First-principles data

1. the gas-phase reaction AlH2Me → AlH2 + Me: a collision-limit estimate on CCSD(T)//PBE0-D3(BJ) (remark: not checked against measurements) upper limit of log10 k∞ (k∞ in s⁻¹) at 200 °C -20.4, upper limit of log10 k∞ (k∞ in s⁻¹) at 300 °C -13.8, upper limit of log10 k∞ (k∞ in s⁻¹) at 400 °C -9.2
2. ZrHfO4 (Pc), complex of a lanthanum atom occupying a hafnium lattice site and a tungsten atom occupying a hafnium lattice site (La_Hf–W_Hf), polar orthorhombic phase, Hf and Zr in alternate (001) planes, charge -1, spin 1, about C1 symmetry, nucleus: Zr with 7 O at 2.03 to 2.26 Å, 3.45 Å from the atom with the most spin: DD-PBE0 on HSE06 geometries (remark: not checked against measurements) e²qQ/h (⁹¹Zr) 20.9 MHz
3. As2Se3 (C2/m), lithium atom occupying an arsenic lattice site (Li_As), on the 4i site with 6 Se neighbours at a mean 2.68 Å, with the pure elements as reservoirs: r2SCAN+rVV10 with HSE06 band edges (remark: not checked against measurements) energy of defect formation with the Fermi level at the gap centre -1.78 eV, defect charge state q (E_F at midgap) -2 e
4. a-InGaZnO (In:Ga:Zn = 4:1:1), In atom (bonded to 6 O at 2.08 to 2.45 Å), defect-free, quenched sample 7: HSE06 on r2SCAN geometries (remark: such values missed their lab check, which had only other elements; a learned potential made the glass) ¹¹⁵In quadrupole coupling C_Q (eQV_zz/h) -226 MHz